DFT results

When BN (F-43m) (at 4 GPa) is calculated with PBEsol, the lattice constant a is 3.595 Å, the density is 3.547 g/cm³, the mean distance to the nearest neighbour is 1.557 Å, the shortest distance from N to its first shell of neighbours is 1.557 Å, the longest distance from N to its first shell of neighbours is 1.557 Å and the change in volume is -1.012 %. Measurements on BN (c-BN, F-43m) at ambient pressure find a = 3.616 Å (298 K, X-ray structural analysis). Measurements on BN (cubic, zincblende, F-43m) at ambient pressure find a density of 3.48 g/cm³ (theoretical density).